Simulation summary

Formula, Symmetry, System, Theory, Ionization energy [eV]
CuPt-ordered GaInAs2, R3m, "(11-20) facet, film 6.3 angstroms in thickness", HSEsol, 5.4